First-principles data

Q: What does r2SCAN meta-GGA give for a (301)-oriented tetragonal Fe₈Ni surface (I4/mmm)?
A: The work function φ is 4.8 eV.

Q: What does r2SCAN meta-GGA give for a (111)-oriented tetragonal NbSi₂Zr₂ surface (P4/mbm)?
A: The work function φ is 4.1 eV.

Q: What does r2SCAN+rVV10 give for a (101̄2)-oriented hexagonal CTeY₂ surface (P6₃/mmc)?
A: The work function φ is 2.8 eV.

Task: estimate the r2SCAN meta-GGA result for a (151)-oriented orthorhombic BTaW surface (Cmcm).
Answer: work function φ 4.0 eV

Q: What does r2SCAN meta-GGA give for a (211)-oriented bcc calcium surface?
A: The work function φ is 2.8 eV.
As measured, Ca (Fm-3m) has a work function of 2.8 eV (average of many determinations).

Task: estimate the r2SCAN meta-GGA result for the (20-21) surface of LaPd5 (P6/mmm).
Answer: work function φ 4.1 eV

Q: What does r2SCAN meta-GGA give for a (103)-oriented triclinic N₁₀ScTi₉ surface (P1̄)?
A: The work function φ is 2.6 eV.

Task: estimate the r2SCAN meta-GGA result for a (012)-oriented orthorhombic Pd₂Zn surface (Pnma).
Answer: work function φ 4.7 eV